{"formula": "CsLaSTe", "sg": "R3m", "case": "neutral cesium-site vacancy, 28 atoms/cell", "xc": "DSH", "remark": "doubtful", "total magnetic moment per cell [μ_B]": 1}
{"formula": "L21 TiPd2Al", "case": "(110)-oriented surface, 15.3 Å thick", "xc": "r²SCAN+SOC", "DOS within ~0.2 eV of E_F [states/eV per atom]": 0.676}
{"formula": "Sn3Ge4Se2Te5", "sg": "Cm", "xc": "PET-OMat-S (machine-learned potential)", "formation enthalpy [eV per atom]": -0.21}
{"formula": "AgLiCdSiSeS3", "sg": "P1", "xc": "r2SCAN", "volume per atom [Å³/atom]": 22.1}
{"formula": "InAl3PAs3", "sg": "P3m1", "case": "sulfur at the phosphorus position (next to 3 Al and 1 In), substitution level 1/6", "xc": "HSE06", "remark": "doubtful", "calculated widest band gap in the vicinity of the Fermi level [eV]": 1.280}
{"formula": "Ca2PdAu3In2", "sg": "P3m1", "case": "sodium at the calcium position (14-fold site), substitution level 1/8", "xc": "PET-MAD-S 1.6 (machine-learned potential)", "substitution energy E_sub [eV]": 1.46}
{"formula": "BaCaSn", "sg": "Pnma", "case": "(001)-oriented surface, 9.6 Å thick", "xc": "HSE06", "CBM depth below vacuum [eV]": 1.92}
{"formula": "Sr2ZnGa3Al4", "sg": "P-4m2", "case": "cadmium at the gallium position (4-fold site), substitution level 1/12", "xc": "optB88-vdW", "DOS within ~0.4 eV of E_F [states/eV per atom]": 0.261}
{"formula": "Hf3Ti2Pt3", "sg": "P63/mcm", "case": "neutral interstitial boron atom, 32 atoms/cell", "xc": "v2-sregTM", "DOS within ~0.4 eV of E_F [states/eV per atom]": 0.912}
{"formula": "NbVN2", "sg": "Imm2", "xc": "MACE-MPA-0 (machine-learned potential)", "B_0 [GPa]": 327}
{"formula": "Ir12NiRu3", "sg": "Immm", "xc": "N12", "DOS within ~0.4 eV of E_F [states/eV per atom]": 1.054}
{"formula": "Y2Al3Si2", "sg": "C2/m", "case": "(001) surface, 12.9 Å film", "xc": "r2SCAN", "γ_surf [J m-2]": 1.24}
{"formula": "MgBi2O6", "sg": "P42/mnm", "case": "(001)-oriented surface, 14.7 Å thick", "xc": "HSE06", "⟨d_NN⟩ [Å]": 2.044, "film thickness measured between the outermost atomic centers [Å]": 13.41, "smallest interatomic separation [Å]": 1.945}
{"formula": "Nb2VAu2", "sg": "I4/mmm", "case": "neutral niobium on the gold site, 25 atoms/cell", "xc": "AM05", "DOS within ~0.4 eV of E_F [states/eV per atom]": 0.836}
{"formula": "Fe6Al2B", "sg": "P-62m", "case": "neutral aluminum on the iron site (14-fold site), 27 atoms/cell", "xc": "PBEsol", "DOS within ~0.4 eV of E_F [states/eV per atom]": 0.761, "spin polarisation near the Fermi level [%]": -33.57, "total magnetic moment per cell [μ_B]": 32.79, "largest on-site spin moment [μ_B]": 2.251}
{"formula": "cadmium stannate", "sg": "Pbam", "case": "lead at the cadmium position, substitution level 1/8", "xc": "r²SCAN+rVV10", "substitution energy E_sub [eV]": 0.75}
{"formula": "MgPtIn", "sg": "F-43m", "case": "(110)-oriented surface, 11.1 Å thick", "xc": "r2SCAN", "DOS within ~0.2 eV of E_F [states/eV per atom]": 0.468}
{"formula": "cadmium diarsenide", "sg": "I4122", "case": "iridium at the cadmium position, substitution level 1/8", "xc": "optPBE-vdW", "remark": "doubtful: it includes the strain energy of another functional's geometry", "substitution energy E_sub [eV]": 1.90}
{"formula": "Co2AgAl2", "sg": "R3m", "case": "gallium at the aluminum position (next to 3 Ag, 6 Al and 3 Co), substitution level 1/14", "xc": "SOGGA", "remark": "doubtful: the result may owe much to the strain of another method's geometry", "DOS within ~0.4 eV of E_F [states/eV per atom]": 0.928, "spin polarisation near the Fermi level [%]": -44.92, "total magnetic moment per cell [μ_B]": 12.76}
{"formula": "Hf2Ir2CoNiAl2", "sg": "P-4m2", "xc": "r2SCAN", "total magnetic moment per atom [Bohr magnetons per atom]": 0.18}
{"formula": "Co2Pd2Ni5", "sg": "C2/m", "xc": "HISS", "remark": "doubtful: the cell isn't fully relaxed", "volume per atom [Å³/atom]": 13.0}
{"formula": "CoCu7", "sg": "P21/m", "case": "(010)-oriented surface, 3.7 Å thick", "xc": "r2SCAN", "remark": "doubtful", "vacuum work function [eV]": 4.38}
{"formula": "tin dioxide", "sg": "Fd-3m", "case": "(001)-oriented surface, 6.7 Å thick", "xc": "r2SCAN", "γ_surf [J m-2]": 1.04}
{"formula": "4H-tin disulfide", "case": "molybdenum at the tin position, substitution level 1/8", "xc": "HSE06", "remark": "doubtful: it includes the strain energy of another functional's geometry", "substitution energy E_sub [eV]": 0.05}